## orthorhombic Ni6 Pt5 V1 [Immm], neutral Ni-site vacancy (next to 4 Ni, 6 Pt and 2 V), calculated in a cell of 36 atoms
DFT-PBEsol results
electronic density of states near the Fermi level (within about 0.4 eV): 1.350 states/eV per atom

## monoclinic In2 Sc3 Te6 [C2/m], In-site Cd, 1 of 6 replaced
DFT-PBEsol results
electronic density of states near the Fermi level (within about 0.4 eV): 0.261 states/eV per atom

## NbAgIn2 [P4/mmm], neutral Ag vacancy, 32-atom cell
MS-B86bl results
electronic density of states near the Fermi level (within about 0.4 eV): 0.347 states/eV per atom

## IrCo2Ni [P4/mmm]
OFR2 results
electronic density of states near the Fermi level (within about 0.4 eV): 1.171 states/eV per atom
spin polarization near the Fermi level: -23.32 %
maximum local spin moment: 1.795 μ_B